{"compound": "Np3SrRb4O12", "space_group": "Im-3m", "method": "r2SCAN+U", "NN Np–O separation [Å]": 1.91, "NN Sr–O separation [Å]": 2.45, "NN Rb–O separation [Å]": 3.08}
{"compound": "HoCe3Na4S8", "space_group": "R-3m", "method": "DFT (r2SCAN)", "NN Ho–S separation [Å]": 2.77, "NN Ce–S separation [Å]": 2.85, "NN Na–S separation [Å]": 2.94}
{"compound": "MnHgNa2Br6", "space_group": "R3", "method": "r2SCAN+U+rVV10", "NN Mn–Br separation [Å]": 2.65, "NN Hg–Br separation [Å]": 2.75, "NN Na–Br separation [Å]": 2.87}
{"compound": "Sr6AsN2Cl3", "space_group": "C2/m", "method": "r2SCAN+rVV10", "NN Sr–N separation [Å]": 2.64, "NN Sr–As separation [Å]": 2.96, "NN Sr–Cl separation [Å]": 2.99}
{"compound": "Cu2La2O2TeS", "space_group": "P4mm", "method": "DFT (r2SCAN)", "NN La–O separation [Å]": 2.37, "NN Cu–S separation [Å]": 2.39, "NN Cu–Te separation [Å]": 2.67}
{"compound": "GaPtIrMn", "space_group": "I-4m2", "method": "DFT (r2SCAN)", "NN Ir–Ga separation [Å]": 2.67, "NN Mn–Ir separation [Å]": 2.67, "NN Mn–Pt separation [Å]": 2.67}
{"compound": "Cu4CaGe", "space_group": "F-43m", "method": "DFT (r2SCAN)", "shortest Cu–Cu distance [Å]": 2.49, "NN Ca–Cu separation [Å]": 2.93, "NN Cu–Ge separation [Å]": 2.93}
{"compound": "Fe4MoHf", "space_group": "F-43m", "method": "DFT (r2SCAN)", "shortest Fe–Fe distance [Å]": 2.43, "NN Hf–Fe separation [Å]": 2.87, "NN Mo–Fe separation [Å]": 2.87}
{"compound": "Zn6Au8Mn", "space_group": "R-3", "method": "DFT (r2SCAN)", "NN Au–Zn separation [Å]": 2.57, "NN Mn–Zn separation [Å]": 2.87}
{"compound": "PuICl2", "space_group": "Cmcm", "method": "r2SCAN+rVV10", "NN Pu–Cl separation [Å]": 2.87, "NN Pu–I separation [Å]": 3.29}
{"compound": "PuSrLi2Br8", "space_group": "P-1", "method": "r2SCAN+U", "NN Li–Br separation [Å]": 2.49, "NN Pu–Br separation [Å]": 2.73, "NN Sr–Br separation [Å]": 3.00}
{"compound": "Y2Pt8As", "space_group": "Amm2", "method": "DFT (r2SCAN)", "NN Pt–As separation [Å]": 2.27, "shortest Pt–Pt distance [Å]": 2.64, "NN Y–Pt separation [Å]": 2.94}